DFT results

At the r²SCAN level, Cu₆SnWSe₈ (space group F4̄3m) shows a mean polar LO phonon energy of 22 meV.
According to r²SCAN, Zn₄Se₃S (space group R3m) has a mean polar LO phonon energy of 34 meV.
According to r²SCAN, Zn₂TiO₄ (space group P4₃22) has a mean polar LO phonon energy of 74 meV.
At the r²SCAN level, Mg₃ZnO₄ (space group P4̄3m) shows a mean polar LO phonon energy of 82 meV.
According to r²SCAN, Ca₂H₃Br (space group P3̄m1) has a mean polar LO phonon energy of 79 meV.
At the r2SCAN+rVV10 and r2SCAN level, Bi4SnSe7 (space group P-3m1) shows a mean polar LO phonon energy of 18 meV.
According to r²SCAN, Y₂ScSbO₇ (space group Imma) has a mean polar LO phonon energy of 66 meV.
According to r2SCAN+rVV10 and r2SCAN, RbTbS₂ (space group R3̄m) has a mean polar LO phonon energy of 35 meV.
According to r²SCAN, VIrGe (space group F4̄3m) has a mean polar LO phonon energy of 36 meV.
At the r²SCAN level, α-AgVO₃ shows a mean polar LO phonon energy of 45 meV.
At the r2SCAN+rVV10 and r2SCAN level, Ba₂GeP₂ (space group P2₁/c) shows a mean polar LO phonon energy of 25 meV.
According to r2SCAN+rVV10 and r2SCAN, AsPO₄ (space group Pnma) has a mean polar LO phonon energy of 65 meV.
At the r²SCAN level, Dy3TaO7 (space group C2221) shows a mean polar LO phonon energy of 71 meV.
At the r²SCAN level, Ca₂MgN₂ (space group P2₁/c) shows a mean polar LO phonon energy of 65 meV.
At the r²SCAN level, cubic spinel Zn₂GeO₄ shows a mean polar LO phonon energy of 70 meV.
According to r²SCAN, Ta₂RuPtSn₂ (space group I4̄2d) has a mean polar LO phonon energy of 29 meV.